Computed values

compound, space group, method, result
BaIn2P2, P6_3/mmc, r²SCAN+rVV10, electron effective mass m* 0.42 m₀
Sr2Pd6SiP, R-3m, r2SCAN, imaginary part of the interband dielectric function at 0.5 eV 41; imaginary part of the interband dielectric function at 0.75 eV 40; imaginary part of the interband dielectric function at 1 eV 25; imaginary part of the interband dielectric function at 1.25 eV 13; imaginary part of the interband dielectric function at 1.5 eV 14; imaginary part of the interband dielectric function at 2 eV 15
ordered Zr0.5Ti0.5Ni, P2_1/m, r2SCAN, average volume per atom 15 Å^3/atom
Rb2NaMnF6, I4/mmm, r²SCAN+U, separation of the two highest valence bands in the VBM spin channel 1.73 eV; depth of the opposite-spin valence-band top below the VBM 2.10 eV
Na3Ce2NpN6, C2/m, r2SCAN, calculated min. direct gap (incl. SOC) 0.81 eV
CsRbNpO4, I4mm, r²SCAN+U, shortest Np–O distance 1.90 Å; shortest Rb–O distance 3.02 Å; shortest Cs–O distance 3.04 Å
RbCdInP2, C2/m, r²SCAN+rVV10, average volume per atom 29 Å^3/atom
Ca5Al2Sn5, C2/m, r2SCAN, average net Bader charge per Ca atom 1.34 e; average net Bader charge per Al atom 0.57 e; average net Bader charge per Sn atom -1.56 e
TiTaW14, Cmmm, r2SCAN, average net Bader charge per Ti atom 1.29 e; average net Bader charge per Ta atom 0.73 e; average net Bader charge per W atom -0.14 e
SrMg2Sn4, C2/c, r2SCAN, average Bader volume of Sr 21.0 Å3; average Bader volume of Mg 8.5 Å3; average Bader volume of Sn 38.5 Å3
Sr2MgGa4Sn3, P-4m2, r2SCAN, plasma energy 4.65 eV; Fermi-surface rms average of vF 8.44 ×10⁵ m/s; figure of merit ρ0λ 20.8 ×10⁻¹⁶ Ω m²; smallest principal plasma frequency 1.80 eV; largest principal value of ωp 5.55 eV; resistivity–mean free path product along the best axis 15.1 ×10⁻¹⁶ Ω m²
YSc2PuO8, Cmmm, r2SCAN, net magnetization 0.0 μ_B/atom
LaNiBN, P4/nmm, r2SCAN, imaginary part of the interband dielectric function at 0.5 eV 29; imaginary part of the interband dielectric function at 0.75 eV 36; imaginary part of the interband dielectric function at 1 eV 15; imaginary part of the interband dielectric function at 1.25 eV 6.4; imaginary part of the interband dielectric function at 1.5 eV 3.8; imaginary part of the interband dielectric function at 2 eV 7.8
TlCr2Se4, P2/m, r²SCAN+rVV10, maximum ρλ over the transport axes 113 ×10⁻¹⁶ Ω m²; degree of spin polarization of the current 36 %
Na2DyMoO4(PO4), Ibca, r2SCAN, me*[100] 2.6 m₀; electron effective mass along [001] 4.0 m₀; b-axis electron effective mass 47 m₀
C12H12N2O5SZn, P-1, r²SCAN+rVV10 shifted to the HSE06 gap, "direct absorption onset at α = 1 μm⁻¹ 3.42 eV; calculated onset–gap separation (E_onset − E_gap) 0.06 eV; direct absorption onset at α = 10 μm⁻¹ 4.03 eV; direct optical absorption coefficient α at λ = 589 nm 0.00 per μm; ideal solar cell efficiency η (thickness L = 0.5 μm, direct absorption) 1.1 %"
Zr2AgSn, P4/mmm, r2SCAN, maximum ρλ over the transport axes 14.0 ×10⁻¹⁶ Ω m²
NH4OCN, P4/nmm, r²SCAN+rVV10, electron effective mass m* 0.60 m₀
Rh6Zn5As, Immm, r2SCAN, number of electrons in occupied 4p states per As atom 3.4; DOS-weighted average of E − EF over occupied As 4p states -5.46 eV
NdPd2O4, I41/a, r2SCAN, average Bader volume of Nd 15.4 Å3; average Bader volume of Pd 13.8 Å3; average Bader volume of O 11.2 Å3
Ti3CPN, P-3m1, r2SCAN, modulus of the nitrogen nuclear quadrupole coupling e²Qq/h 0.043 MHz; frequency of the uppermost N NQR line 0.032 MHz
CuNiCr4Se8, F-43m, r2SCAN, average Bader volume of Cu 14.8 Å3; average Bader volume of Ni 14.3 Å3; average Bader volume of Cr 10.5 Å3; average Bader volume of Se 25.9 Å3
Mg2CdO3, P-3m1, r2SCAN, in-plane electron effective mass m*ab 0.35 m₀; electron effective mass along [001] 0.31 m₀
CaLa2Pt4Ge3, P-4m2, r2SCAN, zz component of the Ca electric-field-gradient tensor in its principal axis system 3.34 ×10²¹ V/m²; asymmetry parameter η of the Ca EFG tensor 0.00; modulus of the calcium nuclear quadrupole coupling e²Qq/h 3.29 MHz; frequency of the uppermost Ca NQR line 0.706 MHz; zz component of the La electric-field-gradient tensor in its principal axis system 6.96 ×10²¹ V/m²; asymmetry parameter η of the La EFG tensor 0.62
NaMgGaF6, P-31c, r2SCAN, hull distance 4 meV atom⁻¹; cohesion energy 4.47 eV per atom; crystal density 3.47 g/cc
CuV3(PO4)4, Pm, r²SCAN+U, modulus of rigidity (G) 46.9 GPa; Young modulus 110 GPa; lateral contraction ratio ν 0.18; crystal density 3.60 g/cc; bulk modulus 56.7 GPa; A^U 1.0
Rh3Se4, P-1, r2SCAN, ΔEf -0.4 eV per atom
Na3MoH8, I-42m, r2SCAN, separation of the two highest valence bands in the VBM spin channel 1.30 eV
Ba2GeS4, P21/m, r²SCAN+rVV10, b-axis electron effective mass 0.51 m₀; electron m* at 4° relative to [10−1] 0.73 m₀; electron m* at 13° relative to [101] 4.5 m₀
MnFe6Ge6, P6/mmm, r2SCAN, reflectance (λ = 450 nm) 49 %; reflectance (λ = 550 nm) 51 %; reflectance (λ = 633 nm) 54 %; reflectance (λ = 650 nm) 55 %
RbSrSnSe3, Cmcm, r²SCAN+rVV10, DOS(EF) (with SOC) 0.08 per eV per atom
PdP2O6, Pmna, r2SCAN, second-order elastic constant C11 158 GPa; second-order elastic constant C12 43.7 GPa; second-order elastic constant C13 22.2 GPa; second-order elastic constant C22 70.0 GPa; second-order elastic constant C23 -12.0 GPa; second-order elastic constant C33 66.2 GPa